Simulation summary

Within HSEsol, the (110) surface of Ta4Ru3Al in P4/mmm (8.5 Å film) is found to have a computed band gap of 0.00 eV.